DFT results

Compound & System & Theory & Remark & Result \\
\hline
β-Si$_3$N$_4$ (0001) with surface densities of 6.0 nm⁻² for OH and 6.0 nm⁻² for NH & N atom (in C16H40N4Ta, which has no bond to the surface; bonded to 2 C and Ta; one of 2 alike) of reacted Ta(NtBu)(NEt2)3 (turned into C16H40N4Ta (with H from the slab, with no bond to the surface)), coverage 0.67 per nm² & PBEsol ΔSCF on r2SCAN+rVV10 geometries & not checked against measurements; the surface is metastable, as it has a lower form; other products may be lower & ΔE$_B$(N 1s) w.r.t. N bonded to 2 C and Ta in gas-phase Ta(NtBu)(NEt2)3 1.10 eV \\
Si$_3$N$_4$/GaN (polar faces) & N atom (bonded to 2 Si at 1.73 to 1.75 Å and 1 Ga at 1.94 Å; 0.0 Å from the defect's centre; 1.2 Å into the amorphous Si3N4 from the interface at the Ga face (0001) of GaN) at an N dangling bond (backed by two Si and one Ga) (charge -1; 1.2 Å into the amorphous Si3N4 from the interface at the Ga face (0001) of GaN) in a stack & PBEsol ΔSCF on HSE06 geometries & atoms' shifts narrowly missed their lab check; one small model of the interface; includes this model's interface dipole & ΔE$_B$(N 1s) with respect to the mean E$_B$ inside the GaN without the defect -0.98 eV; N 1s binding energy shift due to initial-state effects, relative to the line averaged over the GaN interior before the defect is introduced -1.48 eV; ΔE$_B$(N 1s), final-state component, referred to the average line inside the GaN in the defect-free structure 0.50 eV \\
bare TiN(100) & N atom (in C2H6N; bonded to 2 C, and to Ti of the surface) of the adsorbed product of the step Zr(NMe2)4 → Zr(NMe2)3* + NMe2*, coverage 0.86 per nm² & r2SCAN ΔSCF on r2SCAN+rVV10 geometries & not checked against measurements; the program warned about the relaxation's electronic state; the product may have lower forms; the hole is probably overscreened in this small cell & N 1s BE shift (adsorbate-free surface WF added, ref. N bonded to 2 C and Zr in TDMAZ gas) -2.14 eV; final-state (screening) part of the N 1s shift (relative to N bonded to 2 C and Zr in gaseous Zr(NMe2)4, after adding the adsorbate-free surface's work function) -1.99 eV \\
pristine Cu(111) & N atom (bonded to 2 C and Zr; N-C 1.44 to 1.45 Å, N-Zr 2.05 Å) of intact adsorbed Zr(NMe2)4, coverage 0.67 per nm² & PBEsol ΔSCF on r2SCAN+rVV10 geometries & not checked against measurements & N 1s BE shift (adsorbate-free surface WF added, ref. N bonded to 2 C and Zr in TDMAZ gas) -0.04 eV \\
SiO$_2$ film on the GaN(1-100) substrate & N atom (bonded to 3 Ga at 1.85 Å; 0.0 Å from the defect's centre; 0.8 Å into the GaN from the interface) at an N dangling bond (backed by three Ga) (charge -1; 0.8 Å into the GaN from the interface) in a stack & PBEsol ΔSCF on HSE06 geometries & atoms' shifts narrowly missed their lab check; one small model of the interface & defect-induced shift in the N 1s binding energy of the same atom -2.66 eV; N 1s chemical shift due to initial-state effects, relative to the same atom in the defect-free system -2.18 eV; final-state term of ΔE$_B$(N 1s) relative to the same atom in the defect-free model -0.48 eV \\
pristine W(110) & N atom (bonded to 2 H, and to 2 W of the surface) of intact adsorbed NH2, coverage 0.88 per nm² & r2SCAN ΔSCF on r2SCAN+rVV10 geometries & not checked against measurements; at best metastable, as a reacted form is lower & E$_B$(N 1s) + Φ(adsorbate-free surface) − E$_B$(N 1s of N bonded to 3 H in gas-phase NH$_3$) -2.42 eV; nitrogen 1s chemical shift (initial-state part, relative to nitrogen bonded to 3 H in NH$_3$ vapour, after adding the work function of the surface without adsorbates) 1.92 eV; final-state (FS) term of the N 1s CLS (ref. N bound to 3 H in NH$_3$ gas, adsorbate-free surface WF added) -4.34 eV \\
(101)-oriented α-cristobalite SiO$_2$ with a single-silanol surface concentration of 4.9 × 10¹⁴ cm⁻² & N atom (in C6H17HfN2; bonded to 2 C and Hf; one of 2 alike) of the adsorbed product of the step O-Hf(NEtMe)3* + H2 → O-HfH(NEtMe)2* + HNEtMe (earlier: Hf(NEtMe)4 binds at O-H and loses NEtMe as HNEtMe), coverage 0.61 per nm² & HSE06 ΔSCF on r2SCAN+rVV10 geometries & not checked against measurements; the product may have lower forms & change in N 1s binding energy from its value for N bonded to 2 C and one Hf in tetrakis(ethylmethylamido)hafnium(IV) vapour 0.05 eV \\
hydroxylated (001) surface of monoclinic ZrO$_2$ with 7.5 bridging OH groups per nm² & N atom (in C12H29N3Ta; bonded to 2 C and Ta, and to Zr of the surface) of the adsorbed product of the step O-H* + Ta(NtBu)(NEt2)3 → O-Ta(NtBu)(NEt2)2* + HNEt2, coverage 0.93 per nm² & r2SCAN ΔSCF on r2SCAN+rVV10 geometries & not checked against measurements; the product may have lower forms & ΔE$_B$(N 1s) w.r.t. N bonded to 2 C and Ta in gas-phase Ta(NtBu)(NEt2)3 -0.30 eV; initial-state part of the N 1s shift (relative to N bonded to 2 C and Ta in gaseous Ta(NtBu)(NEt2)3) 0.69 eV; final-state (screening) part of the N 1s shift (relative to N bonded to 2 C and Ta in gaseous Ta(NtBu)(NEt2)3) -0.99 eV \\